First-principles data

Compound  Space group  System  Theory  Remark  Result
silanol-terminated SiO2(101) in the α-cristobalite structure, αOH = 4.9 OH/nm² (single silanols only)  -  reaction O-H* + Mn(MeCp)(CO)3 → O-Mn(CO)3* + MeCpH (first ligand exchange), lateral cell area of 1.63 nm²  r²SCAN+rVV10  -  new Mn-O bond length in the product 1.82 Å
hafnia  Pca2_1  v_O-S_O, in the lowest-energy configuration along its migration path  HSE06  a rival form or path lies close; not checked against measurements  lowest eigenvalue of the elastic dipole tensor in charge state 0 (positive for lattice expansion) -1.6 eV; second-largest principal component of the elastic dipole tensor for charge state 0 (positive if the defect expands the lattice) 9.0 eV; maximum eigenvalue of the elastic dipole tensor Pij for q = 0 (positive = expansive) 21.7 eV
gaseous Cr(C2H4)(CO)4  -  name: tetracarbonyl(ethylene)chromium  ωB97M-V//ωB97X-D3(BJ)  -  C 2p AO contribution to the excess-electron MO (optimized anion) 45 %; Cr 3d AO contribution to the excess-electron MO (optimized anion) 34 %; O 2p AO contribution to the excess-electron MO (optimized anion) 14 %; root-mean-square orbital radius r_rms of the excess electron (relaxed anion) 2.0 Å
oxygen vacancy near the interface of germanium (001) with GeO2  -  5.1 Å into the amorphous GeO2 from interface 2, total charge +1, reaction: among the atoms of Ge-H-Ge, a step that breaks Ge-H and forms O-H  r2SCAN  one path at one site in one model; a more direct path may be much lower; more than one step, with one saddle converged; not checked against measurements  forward barrier height 2.42 eV; backward barrier 2.20 eV